Calculated properties

Task: estimate the HSE06 result for ZrTi2GeO8 (P2) (+3% uniaxial strain along [010], other dimensions held).
Answer: calculated smallest direct gap 4.151 eV

Q: What does PBE+D3(BJ) give for ordered CdS0.75Se0.25 (R3m, #160)?
A: The calculated smallest direct gap is 0.627 eV.